Sc3CuNi2 (#123) / rev-vdW-DF2 / formation energy per atom: -0.46 eV atom⁻¹
YFBr2 (#194) / vdW-DF3-opt1 / formation energy per atom: -2.94 eV atom⁻¹
Mg3Pd4Zn2 (#164) / r²SCAN+SOC / formation energy per atom: -0.59 eV atom⁻¹
In4Al3P4Sb3 (#160) / MS2 (remark: doubtful: it includes the strain energy of another functional's geometry) / formation energy per atom: -0.23 eV atom⁻¹
ScTiAg8 (#83) / OFR2 / formation energy per atom: -0.09 eV atom⁻¹
ordered Ta1.5Nb0.5W (#123) / DFT-HSE06 (remark: doubtful: it includes the strain energy of another functional's geometry) / formation energy per atom: -0.06 eV atom⁻¹
ordered SrTe0.8Se0.2 (#12) / DFT-r2SCAN / formation energy per atom: -2.10 eV atom⁻¹
Pd7Ir (Fm-3m) / DFT-HSE06 / formation energy per atom: 0.07 eV atom⁻¹
AgHg2AlSe3S (Cm) / DFT-HSE06 / formation energy per atom: -0.54 eV atom⁻¹
In4AuAs5 (#44) / DFT (LDA) (remark: doubtful: it includes the strain energy of another functional's geometry) / formation energy per atom: -0.06 eV atom⁻¹
ordered Sc1.5In0.5YN3 (#47) / PET-MAD-S 1.6 (machine-learned potential) / formation energy per atom: -1.71 eV atom⁻¹
chalcopyrite CuBSe2 (I-42d) / LAK (remark: doubtful: it includes the strain energy of another functional's geometry) / formation energy per atom: -0.17 eV atom⁻¹
Mg6ZnO7 (#139) / DFT-r2SCAN / formation energy per atom: -2.83 eV atom⁻¹
Cd2In2O5 (#160) / DFT-PBEsol / formation energy per atom: -1.32 eV atom⁻¹
LiCaBO3 (#2) / optPBE-vdW (remark: doubtful: it includes the strain energy of another functional's geometry) / formation energy per atom: -2.87 eV atom⁻¹
SrIrZn2 (#160) / DFT (LDA) (remark: doubtful: it includes the strain energy of another functional's geometry) / formation energy per atom: -0.25 eV atom⁻¹